Sr₃MnTi₄O₁₂ (space group P4₂/nmc) by r2SCAN+U => bulk modulus 191 GPa
LuIn₃O₆ (space group R32) by r²SCAN => formation energy -2.32 eV per atom
NiZrTe₂ (space group P3m1) by r2SCAN+rVV10 => volume 23.4 Å³ per atom
Hf₃Ti₃C₅O (space group Cm) by r²SCAN => magnetic moment 0.00 μB per atom
Ni2Au3Zn2Ga (space group P4/mmm) by r²SCAN => density 13.33 g/cm³, cohesive energy 3.38 eV/atom, states at Fermi level 0.359 per eV per atom
LaReO₄(CO₃) (space group P2₁) by r2SCAN+rVV10 => formation energy -2.30 eV per atom
Tm₄Rh₇Ge₆ (space group Im-3m) by r²SCAN => formation energy -1.04 eV per atom
Ta₂ReFeAl₂ (space group Cmcm), (110) surface by r²SCAN => surface energy 2.29 J/m²
iron diboride (FeB₂) (space group Pmmn), (110) surface, slab: large by r²SCAN => adsorption energy of H by r2SCAN -0.88 eV
SbS (space group I4₁/a) by r2SCAN+rVV10 => magnetic moment 0.00 μB per atom
Ba₄SiTe₂ (space group I-42d), (101) surface by r²SCAN => surface energy 0.48 J/m²
ZnAl₂SnAs₄ (space group I-42m), (110) surface by r2SCAN+rVV10 => surface energy 0.89 J/m²